Simulation summary

Formula, Symmetry, Case, Theory, Remark, Result
Nb2CuS5O, "P1, no. 1", +4.5% axial strain in the [010] direction, PET-OMAD-S (machine-learned potential), -, lowest zone-centre optic mode frequency (negative when imaginary) 86.88 cm^-1
ordered Hf0.8Zr0.2, "I4/m, no. 87", -, HSE06, -, calculated energy gap 0.00 eV
Ru2YP2, "I4/mmm, no. 139", lattice parameters set to ScRu2P2 values, PBEsol, without LO-TO splitting, highest Γ-point phonon frequency 507 cm^-1
Si6GeCSn4, "C2, no. 5", biaxially strained by +2.4% in the (001) plane, HISS, -, E_strain 12.00 meV/atom; avg. in-plane stress (+ = tension) 3.511 GPa